Simulation summary

## BaSrZrO4 [Cm]
r2SCAN meta-GGA results
net magnetic moment μ: 0.00 μ_B/atom

## InPt2ScTe5 [R-3m, #166]
r²SCAN+rVV10 results
net magnetic moment μ: 0.00 μ_B/atom

## O5Pd2TiTl [P3m1, #156]
r2SCAN meta-GGA results
net magnetic moment μ: 0.00 μ_B/atom

## AsMnPd [Pnma, #62]
r2SCAN meta-GGA results
net magnetic moment μ: 1.34 μ_B/atom